Computed values

Within LDA on r²SCAN+rVV10 geometries, the 180° domain wall on (11-20) in wurtzite GaN (the armchair inversion boundary, at +2% biaxial strain across the polar axis) (remark: not checked against measurements) is found to have a γ_DW of 356.2 mJ/m² and an E_a for one-step motion of the whole domain wall, per unit area of 278.3 mJ/m².